Calculated properties

crystal	symmetry	method	lowest ω_opt(Γ) (< 0 if imaginary) [cm⁻¹]
Nb5Mo intermetallic	#123	DFT (r2SCAN)	49.10